Simulation summary

## ZrTiO4 [I41/a], (001) surface, 5.2 Å film
SevenNet-0 (machine-learned potential) results
surface energy: 0.70 J/m2